DFT results

[rev-vdW-DF2] Q³ α-cristobalite SiO2(101) surface (4.9 SiOH nm⁻²), band of the bend of OH bonded to La and Si (one mode per cell) at the reacting site after the step La-O-H* + Hf(NMe2)4 → La-O-Hf(NMe2)3* + HNMe2 (earlier: LaCp3 binds at O-H and loses Cp as CpH, then H2O replaces the grafted group's Cp with OH, releasing CpH (twice)), 1.6 nm² cell (remark: not checked against measurements; other bonds also changed, which the equation doesn't show; the product may have lower forms): IR intensity per cell with the field normal to the surface = 24 km/mol